Calculations on Ag₂AuCu₅ (Cmmm) with DFT-LDA (remark: doubtful: it includes the strain energy of another functional's geometry) yield a formation energy referenced to the Cmmm phases of Au₃Cu₅ and Ag₃Cu₅ of 0.972 meV/atom.

Calculations on BaSr2Ga3 (P-1) with GGA-PBEsol yield a shear modulus (VRH average) of 13.60 GPa, an isotropic Young's modulus in the Voigt–Reuss–Hill (VRH) scheme of 34.18 GPa, a Γ-point frequency of the computational cell's topmost phonon branch of 227.8 1/cm, a formation energy referenced to the R3̄m phases of BaGa and SrGa of 1.053 meV/atom, an isotropic Poisson ratio (VRH) of 0.257 and a longitudinal wave velocity of the polycrystalline aggregate of 3.143 km s⁻¹.

With r²SCAN, we obtain for trirutile zinc tantalate (+3% strain applied along the [001] axis) an average lateral strain of -1.044 %.

Calculations on Hf2P2Se (P-3m1) with GW (G0W0@PBE) yield a computed minimum direct band gap of 0.896 eV.

With r²SCAN, we obtain for CaY₂InN (P4/mmm) a formation energy per atom of -1.12 eV atom⁻¹.

Calculations on CsZnInBr₂Cl₄ (C2) with revTPSS (remark: doubtful: it includes the strain energy of another functional's geometry) yield a formation energy referenced to the P312 phases of CsZnInCl₆ and CsZnInBr₆ of -0.648 meV/atom.

With HSE, we obtain for Ca₂GaSn (P4/mmm) a formation energy per atom of -0.50 eV atom⁻¹.

With HSE, we obtain for Pd2Ga3 (P-3m1) a bulk modulus B of 120 GPa.

With PET-OMat-S (machine-learned potential), we obtain for CsRbBi₂S₄ (C2) ([100]–[010] shear strain: +1.2%) (remark: without LO-TO splitting) an ω_max(Γ) of 298 1/cm.

With r2SCAN+SOC, we obtain for SnAgIn (P4/nmm) a DOS near E_F (about ±0.2 eV) of 0.326 states/eV per atom.

With DFT-LDA, we obtain for Au₃Ge (Pm3̄m) a bulk modulus B of 154 GPa.

Calculations on HgZnTe2 (Cm) with HSE yield a formation energy per atom of -0.44 eV atom⁻¹.

Calculations on Sn₂AsTe (R3̄m) with HSE (remark: without LO-TO splitting) yield an ω_max(Γ) of 140 1/cm.

Calculations on Zr₆WPt (I4/mmm) (-1.6% strain applied along the [110] axis) with GGA-PBEsol yield a lowest Γ-point phonon frequency excluding acoustic modes (imaginary reported as negative) of 98.55 1/cm.

Calculations on TiCoSi (P6₃mc) with AM05 yield a mean atomic volume of 12.8 Å³ per atom.

With PET-OMAD-S (machine-learned potential), we obtain for Ti₂WAu (Ama2) a formation energy per atom of -0.20 eV atom⁻¹.